Calculated properties

With r2SCAN+rVV10, we obtain for C<sub>18</sub>H<sub>16</sub>CdN<sub>14</sub>O<sub>2</sub> in P-1 an energy above hull of 229 meV/atom, a cohesive energy of 4.96 eV/atom and a density of 1.96 g/cm³.